Calculated properties

formula; case; functional; remark; Fermi level above the amorphous HfO2 VBM at which charge states +1 and 0 have equal formation energy [eV]; EC − Et (+1/0, a-HfO2) [eV]; Fermi level above the amorphous SiO2 VBM at which charge states +1 and 0 have equal formation energy [eV]; EC − Et (+1/0, a-SiO2) [eV]
regular O atom (as a self-trapping site) near the interface of amorphous HfO2 on amorphous SiO2; site in the amorphous HfO2 film, 4.6 Å off interface 2, CN = 2 (Hf); HSE; "one site in one model; a metastable level; the glass itself may hold the carrier; this method missed its lab check"; 0.42; 5.14; 0.96; 6.51